DFT results

a ferroelectric Pca2_1 Hf0.5Zr0.5O2(001) film sandwiched between W(110) electrodes under short-circuit conditions (8 cation planes thick, ordered alloy, bcc W strained to fit the film, abrupt single-domain model, polarization counted from cubic fluorite, with Pt in place of the metal of the electrode's first plane at its top interface, polarized toward the top interface, at the interface that the polarization points away from) was studied in r²SCAN+rVV10 (remark: not checked against measurements; an electrode reconstructed), where its areal density of contacts between oxygen in the film and tungsten in the electrode equals 18.9 per nm², its smallest interatomic separation between film-side O and electrode-side W equals 2.05 Å, its mean interfacial bond length between film O and electrode W equals 2.17 Å, its areal density of contacts between zirconium in the film and tungsten in the electrode equals 13.9 per nm², its smallest interatomic separation between film-side Zr and electrode-side W equals 2.97 Å and its mean interfacial bond length between film Zr and electrode W equals 3.45 Å.